## triclinic HgCdC4N4S4 (P1, no. 1), neutral native C interstitial (C_i), 28-atom cell, chemical potentials of the pure elements
HSE06 hybrid DFT results
remark: doubtful: it includes the strain energy of another functional's geometry
defect formation enthalpy ΔHf: 2.72 eV

## hexagonal CuLuO2 (P63/mmc, no. 194), Sr substitutional on Lu (Sr_Lu), sublattice concentration 1/8
r2SCAN meta-GGA results
substitution energy E_sub: 3.48 eV

## orthorhombic MnRbCs2O4 (Imm2, no. 44), (100) facet, slab thickness = 15.7 Å
r2SCAN meta-GGA results
surface energy per unit area: 0.35 J m⁻²

## orthorhombic VS (Pnma, no. 62), (010) facet, slab thickness = 4.7 Å
PBEsol+DMFT results
largest lasting magnetic moment of any d shell in the paramagnetic regime: 1.646 μ_B
largest instantaneous d-shell magnetic moment: 2.252 μ_B

## trigonal Sn2In4Au3 (P3m1, no. 156), Mg substitutional on Sn (Mg_Sn) (site 1 of 2), sublattice concentration 1/8
MACE-MPA-0 (machine-learned potential) results
substitution energy E_sub: -0.66 eV

## cubic Al2CuPt (Fm-3m, no. 225), neutral Pt vacancy (V_Pt), cell size N_atoms = 32
optB88-vdW results
near-Fermi-level density of states (DOS, window half-width ≈ 0.4 eV): 0.241 states/eV per atom

## triclinic Ga3InPAs3 (P1, no. 1), (010) facet, slab thickness = 6.0 Å
DFT (PBEsol) results
CBM depth below vacuum: 4.82 eV

## orthorhombic NiFe2B (Pnma, no. 62), (010) facet, slab thickness = 9.8 Å
DFT-LDA results
near-Fermi-level density of states (DOS, window half-width ≈ 0.2 eV): 0.832 states/eV per atom
spin polarization P close to the Fermi level: -27.89 %
largest atomic spin magnetic moment: 2.696 μ_B